DFT results

formula  symmetry  case  method  result
cubic CHf$_{2}$Ru$_{6}$  Fm$\bar{3}$m, No. 225  B$_{\mathrm{C}}$, on 1 of 4 sublattice sites  r2SCAN  electronic DOS in a window of about ±0.4 eV centered on the Fermi energy 0.945 states/eV per atom
orthorhombic AsCoS  Pmn2$_{1}$, No. 31  neutral S$_{\mathrm{i}}$, 24-atom simulation cell  PBEsol  electronic DOS in a window of about ±0.4 eV centered on the Fermi energy 0.355 states/eV per atom; spin polarization near the Fermi level -4.02 %; total spin moment m$_{s}$ of the cell 0.616 μB; max. atomic spin moment m$_{s}$ 0.395 μB